DFT results

[HSE06] wurtzite gallium nitride [#186], pair made of Cd on the Ga site and Si on the Ga site, charge +1, spin 1/2, about C1 symmetry, nucleus: Ga with 4 N at 1.93 to 1.97 Å, 5.16 Å from the atom with the most spin: ⁶⁹Ga quadrupole coupling constant = 3.47 MHz, η_EFG = 0.54, site spin magnetisation (Voronoi-cell integration) = 0.002 electrons, spin-up minus spin-down s occupation in the atom's PAW sphere = -0.001 electrons, spin-up minus spin-down p occupation in the atom's PAW sphere = 0.002 electrons, N_d↑ − N_d↓ in the atom's PAW sphere = 0.002 electrons